Calculated properties

Within DFT-LDA, wurtzite-structure GaN with 25% of its cation sites occupied by Sc ((0001) film, ε_xx = ε_yy = -2%, single SQS cell (Ga36Sc12N48)) (remark: not checked against measurements) is found to have a lattice constant a of 3.174 Å and a lattice constant c of 5.241 Å. Within ωB97M-V//ωB97X-D3(BJ), the gas-phase reaction CH3C(O)OH + Si(O)(OSiH3)2 → Si(OH)(OSiH3)2(OC(O)(CH3)) (second reactant: a molecular model of a silanone, which is an Si=O; surface modeled: silica) (remark: not checked against measurements) is found to have a reaction enthalpy at 298 K of -301.4 kJ/mol, a Gibbs energy of reaction at 100 °C and 1 bar of -236.0 kJ/mol, a Gibbs energy of reaction at 200 °C and 1 bar of -218.5 kJ/mol, a Gibbs energy of reaction at 300 °C and 1 bar of -201.3 kJ/mol and a Gibbs energy of reaction at 400 °C and 1 bar of -184.2 kJ/mol.